First-principles data

1. Pt2NbTaS6Se2 in No. 8: TPSS (remark: doubtful: it includes the strain energy of another functional's geometry) energy of mixing from NbPtS3Se and TaPtS3Se in the Pm structure -0.092 meV/atom